Compound	Case	Method	Remark	Ground-state q_Bader(Si) [e]	Bader charge of Si with the core hole (hole charge included) [e]
(101) surface of α-cristobalite SiO2 with Si-CH3 groups at a coverage of 4.9 nm⁻²	surface Si atom (bonded to 3 O, and to F of the adsorbate; 2.3 Å below the adsorbate-free surface's top heavy atom) beside reacted F2 (split into CH3F (with CH3 from the slab, with no bond to the surface) and F (on Si)), coverage 0.61 per nm²	r²SCAN on r²SCAN+rVV10 geometries	other products may be lower	3.24	3.54